First-principles data

With r2SCAN+rVV10, we obtain for PtCoO2(0001)/MoN(11-20) a work of separation (WoS) of 5.42 J m⁻², a shortest nearest-neighbor distance across the interface of 2.04 Å and a CPD of 1.05 eV.